DFT results

compound  system  functional  remark  result
V_N near the Al2SiO5/GaN(0001) interface  GaN side of interface 2, the N-face (000-1) of GaN facing Al2SiO5, 6.2 Å in, 4 Ga neighbours  DFT (r2SCAN)  one site in one model; one charge is only metastable; the same calculation in HSE06 missed its lab check  trap energy E_T − E_V for the +3/+2 transition, with respect to the GaN valence band -0.09 eV; trap energy E_T − E_V for the +3/+1 transition, with respect to the GaN valence band -0.13 eV; trap energy E_T − E_V for the +2/+1 transition, with respect to the GaN valence band -0.16 eV; trap energy E_T − E_V for the 0/-1 transition, with respect to the GaN valence band 2.49 eV
Ga dangling bond with N_3 back-bonding and an added Cl, near the SiO2/GaN interface on the polar faces  in the GaN, 0.6 Å away from interface 1 with SiO2, gallium face (0001)  hybrid DFT (HSE06)  one site in one model; one charge is only metastable; a lower structure may be missing; the passivant doesn't stay bonded at the defect; the defect moves or rebonds away from this site; its depth differs with its charge; this method missed its lab check  trap energy E_T − E_V for the -1/-2 transition, with respect to the GaN valence band 4.23 eV